Calculated properties

Q: What does r2SCAN+rVV10 give for Zr(NMe2)4 adsorbed on Si(100)-(2×1), with one NH2 and one H on each dimer, and every NH2 on the same side of the row (coverage 0.85 per nm², intact)?
A: The shortest bond from adsorbate Zr to surface N is 2.59 Å, the shortest hydrogen bond (N-H···N, from the surface's H to the acceptor) is 2.13 Å, the largest change in Zr-N bond length on adsorption is 0.071 Å and the largest change in C-N bond length on adsorption is 0.011 Å.